DFT results

Q: What does r²SCAN give for Mg1 S1 Se1 Zn1 (space group P3m1, #156) (6 GPa)?
A: The volumetric change is -7.820 %.

Task: estimate the LDA result for ZnSc2SiO6 (space group I4/m) (at 4 GPa).
Answer: volumetric change -1.890 %

Q: What does r²SCAN give for Hf3Nb2C5 (hafnium niobium carbide) (space group R-3m, #166) (10 GPa)?
A: The volumetric change is -3.370 %.

Task: estimate the r²SCAN result for Y2InGaS6 (yttrium indium gallium sulfide) (space group P-6m2, #187) (4.5 GPa).
Answer: volumetric change -5.037 %

Task: estimate the r²SCAN result for PbHgTe2 (lead mercury telluride) (space group R-3m, #166) (3 GPa).
Answer: volumetric change -5.542 %

Q: What does PBE give for ordered LiCl0.75Br0.25 (space group R-3m, #166) (2 GPa)?
A: The volumetric change is -5.673 %.

Q: What does PBE give for Hf4Mo2BN (space group P-3m1) (at 8 GPa)?
A: The volumetric change is -4.243 %.

Q: What does PBE give for As3 Ga5 In1 P3 (space group P3m1, #156) (1.5 GPa)?
A: The volumetric change is -2.162 %.

Task: estimate the PBE+D3(BJ) result for ordered W0.5Mo0.5S2 (space group P-6m2, #187) (1.5 GPa).
Answer: volumetric change -2.559 %

Q: What does PBEsol give for WS3 (space group P6/mmm) (at 2 GPa)?
A: The volumetric change is -2.470 %.

Task: estimate the PBEsol result for Sc2V2PtCu (space group P4/mmm) (at 4 GPa).
Answer: volumetric change -2.900 %

Q: What does r²SCAN give for CsKMgSe2 (cesium potassium magnesium selenide) (space group P-4m2, #115) (4.5 GPa)?
A: The volumetric change is -12.20 %.